Compound & Space group & Functional & Elastic constant (C44) [GPa] & Elastic constant (C55) [GPa] & Elastic constant (C66) [GPa] & Elastic constant (C15) [GPa] & Elastic constant (C25) [GPa] & Elastic constant (C35) [GPa] \\
\hline
Na3RuO4 & C2/m & r2SCAN & 39.3 & 41.9 & 56.8 & 7.2 & -2.4 & 3.3 \\
C$_{10}$H$_{14}$Cu$_{2}$I$_{2}$N$_{4}$Se$_{2}$ & P2$_{1}$/c, No. 14 & r2SCAN+rVV10 & 11.2 & 11.4 & 11.2 & 6.5 & 0.8 & -0.3 \\